{"compound": "monoclinic Rb6TlAlO6", "space_group": "Cm", "method": "DFT-PBE", "⟨dNN⟩ (Tl site, 4-fold coordination) [Å]": 2.208}
{"compound": "monoclinic In2TlAlSbAs3", "space_group": "Cm", "method": "DFT-PBEsol", "⟨dNN⟩ (Tl site, 4-fold coordination) [Å]": 2.760}
{"compound": "monoclinic Cu2Tl2SSe3", "space_group": "C2", "method": "DFT (LDA)", "⟨dNN⟩ (Tl site, 4-fold coordination) [Å]": 2.656}